First-principles data

| Crystal | Case | Theory | Remark | Result |
|---|---|---|---|---|
| bare monoclinic HfO2(-111) | reaction WCl5 → WCl4* + Cl* (dissociative adsorption), 1.31 nm² cell | transition-state theory on HSE06-D3(BJ)//r2SCAN+rVV10 | r2SCAN+rVV10 missed its lab check on barriers | log10 of the rate constant of crossing the barrier in s⁻¹ (from the adsorbed state, 100 °C) 8.1; log10 of the rate constant of crossing the barrier in s⁻¹ (from the adsorbed state, 200 °C) 9.1; log10 of the rate constant of crossing the barrier in s⁻¹ (from the adsorbed state, 300 °C) 9.7; log10 of the rate constant of crossing the barrier in s⁻¹ (from the adsorbed state, 400 °C) 10.1 |
| α-cristobalite SiO2(101) with 4.9 single silanols per nm² | band of the antisymmetric Si-N stretch of N bonded to two C and Si (mixed with the symmetric N-C stretch of CH3 bonded to N; one mode per cell) at the reacting site after the step O-SiMe3* + SiH(NMe2)3 → O-SiH(NMe2)2* + SiMe3(NMe2) (earlier: SiMe3(NMe2) binds at O-H and loses NMe2 as HNMe2), 1.6 nm² cell | rev-vdW-DF2 | the product may have lower forms | mean length of the stretching bonds 1.732 Å |